DFT results

Al8IrTiHf in I4/mmm, #139 by r²SCAN+D3(BJ)-ATM => volume 16.2 Å³/atom
NiCo2Fe5 in R3m, #160, Fe-site Ag (site 2 of 5), 1/20 substitution by r²SCAN+rVV10 => density of states within about 0.4 eV of the Fermi level 0.616 states/eV per atom, spin polarisation near the Fermi level -53.73 %, net spin moment of the cell 71.42 μB, largest spin moment on one atom 3.028 μB
GaCuIrV in F-43m, #216 by GGA-PBEsol => energy of formation -0.28 eV/atom
Pd2Pt4Mg2B in I4/mmm, #139, (101) surface, 4.6-Å-thick slab by r²SCAN+rVV10 => work function 5.33 eV
Al6Au2Ba2Si3 in I4mm, #107, neutral missing Al atom (5-fold site), 26-atom supercell, referenced to the pure elements by r²SCAN+SOC (remark: doubtful: it includes the strain energy of another functional's geometry) => defect formation energy 0.98 eV
Pb2As3O6Br in P21/m, #11, As-site Sn (site 1 of 3), 1/12 substitution by GGA-PBEsol => substitution energy 0.69 eV
LaIr3Zn2 in P6/mmm, neutral Zn interstitial, 36-atom cell by GGA-PBEsol => density of states within about 0.4 eV of the Fermi level 0.738 states/eV per atom
Ti2Rh3Cu in P-3m1, (10-10) surface, 3.7 Å film by rev-vdW-DF2 => calculated band gap 0.00 eV
Al5PtNiCo2Ru in Amm2, #38 by PET-OMat-S (machine-learned potential) => bulk modulus 175 GPa
MgYHgTl in F-43m, neutral Tl-on-Y antisite, 32-atom cell, from the pure elements by GGA-PBEsol (remark: doubtful) => defect formation energy 1.94 eV
Hf8Zr2C7N in Cc, far pair by r²SCAN+SOC (remark: doubtful: it includes the strain energy of another functional's geometry) => interaction energy of the pair (negative for attraction) -0.001 eV
CoCaLiH6 in F-43m, #216, (110) surface, 9.4-Å-thick slab by LAK => calculated band gap 2.74 eV
RhMg2Sr in Cmcm, #63, (001) surface, 16.0-Å-thick slab by HSE (remark: doubtful: it includes the strain energy of another functional's geometry) => surface energy 0.72 J/m2
InAu2SbBi2 in Cm, #8 by MACE-MPA-0 (machine-learned potential) => shear modulus (Hill average) 6.18 GPa, Young's modulus (Hill average) 17.84 GPa, Poisson's ratio (Hill average) 0.444, longitudinal speed of sound in a polycrystal 2.414 km/s, transverse speed of sound in a polycrystal 0.769 km/s, elastic Debye temperature 86.08 K
Rb2ZrCl4Br2 in C2/m by GGA-PBEsol (remark: without LO-TO splitting) => top optical phonon 308 cm-1
NiAu2 in C2/m, (001) surface, 20.1 Å film by HSE (remark: doubtful) => work function 4.63 eV